| formula | system | method | remark | result |
|---|---|---|---|---|
| Pbcn ZrO2 (010) slab in vacuum (6 cation layers) | 1 adsorbed H2O per face per 26 Å² surface unit cell, indices based on a 5.0 × 5.6 × 5.2 Å unit cell | r2SCAN+rVV10 | not checked against measurements; the Pbcn crystal isn't quite a minimum; it may have no barrier to the lower form; only metastable | mean bond distance from surface O to its 2 nearest-neighbor cations 1.96 Å; average q_Bader of surface O bound to 2 cations -1.25 e; mean bond distance from surface O to its 3 nearest-neighbor cations 2.11 Å; average q_Bader of surface O bound to 3 cations -1.35 e; average M–OH bond length for surface OH coordinated to 1 cation 2.02 Å; average net charge from Bader analysis of surface OH coordinated to 1 metal center -0.66 e |
| a free-standing (211) film of 5 cation layers cut from antipolar orthorhombic (Pbca) Hf0.5Zr0.5O2 | indexed on a 10.0 × 5.2 × 5.1 Å cell, Hf and Zr in alternate planes, at -3% biaxial strain, bare | r2SCAN+rVV10 | not checked against measurements | ⟨dM–O⟩ for μ_2-O at the higher-E_vac surface 1.98 Å; average Bader charge of 2-fold cation-coordinated oxygen at the higher-vacuum-level surface -1.26 e; ⟨dM–O⟩ for μ_3-O at the higher-E_vac surface 2.13 Å; average Bader charge of 3-fold cation-coordinated oxygen at the higher-vacuum-level surface -1.33 e; ⟨dM–O⟩ for μ_4-O at the higher-E_vac surface 2.16 Å; average Bader charge of 4-fold cation-coordinated oxygen at the higher-vacuum-level surface -1.34 e |